ilmenite NaSbO3 in R-3, (11-20) surface, 8.0 Å film
functional: r2SCAN meta-GGA
mean nearest-neighbour (NN) spacing: 2.012 Å
slab thickness between the outermost nuclei: 7.626 Å
minimum atomic pair distance r_min: 1.847 Å

ilmenite-type sodium metaniobate (10-11) surface, 13.3 Å thick layer
functional: DFT (PBE)
ionization potential: 6.20 eV

HgMgS2, (110) slab, approximately 11 Å thick, {100} in cubic notation
functional: WC
calculated bandgap: 0.00 eV

orthorhombic CaMg3H8 in Immm
functional: HSE06@PBE
calculated largest gap near EF: 3.922 eV
calculated HOMO-LUMO gap: 3.922 eV

monoclinic Hf2Zr2S5Se3 in Cm, two-dimensional crystal, 1L
functional: DFT-LDA
ionization potential: 6.02 eV

gallium monotelluride, two-dimensional crystal
functional: revPBE
CBM depth below vacuum: 3.50 eV

hexagonal HfVN2 in P-6m2, neutral Vac_V, 32-atom host supercell, chemical potentials taken from the elemental phases
functional: r2SCAN meta-GGA
remark: doubtful: the cells may be in different spin or electronic states, so their differences needn't come from the stated change
ΔEf: -0.43 eV

rhombohedral Si2CGe in R3m
functional: r2SCAN meta-GGA
density of states at the Fermi level: 0.158 states/eV per atom
avg. Fermi velocity vF: 6.408 10⁵ m/s